Calculated properties

borosilicate glass with four B to 15 Si (modelled as Si30B8O72), reaction B-O + HCl → B-Cl + H-O of one molecule with one B-O bond, at one 1.37 Å bond picked for a low transition state, with the attacked B bonded to 3 O, and the leaving O to 1 B and 1 Si at an angle of 130° to the bond, with the molecule beside it, before it reacts | r²SCAN+rVV10 (remark: the glass is a bond-switching model) | distance from the attacked B to the leaving O 1.38 Å | distance from the attacked B to the molecule's Cl 4.18 Å | distance from the molecule's Cl to the transferred H 1.29 Å | distance from the leaving O to the transferred H 2.02 Å